Calculated properties

With r2SCAN+rVV10, we obtain for monoclinic C$_{4}$H$_{6}$Cl$_{2}$CuN$_{2}$O$_{2}$ (Pc) a mean electron effective mass of 42.00 m_e.
With DFT-r2SCAN, we obtain for tetragonal Sc$_{2}$Cu$_{2}$Ba$_{3}$O$_{5}$S$_{2}$ (I4/mmm) a mean electron effective mass of 0.49 m_e.